DD-PBE0 on HSE06 geometries run on theta-Al2O3, Al-site vacancy (VAl), charge -1, spin 1, on the Al site with 4 O at a mean 1.77 Å, about C2h symmetry, nucleus: Al with 4 O at 1.75 to 1.80 Å, 4.33 Å from the atom with the most spin, mean of 4 alike (remark: the isotropic part lacks core polarization) finished: isotropic ²⁷Al hyperfine coupling a = 0.30 MHz, axial ²⁷Al hyperfine coupling b (A∥ = a + 2b) = 0.14 MHz
DD-PBE0 on HSE06 geometries run on wurtzite AlN, N-site vacancy (VN), charge +2, spin 1/2, about C3v symmetry, nucleus: Al with 4 N at 1.87 to 1.92 Å, 2.97 Å from the atom with the most spin, mean of 6 alike (remark: rough, as it's sensitive to the k-mesh; the isotropic part lacks core polarization) finished: isotropic ²⁷Al hyperfine coupling a = 7.33 MHz, axial ²⁷Al hyperfine coupling b (A∥ = a + 2b) = 0.51 MHz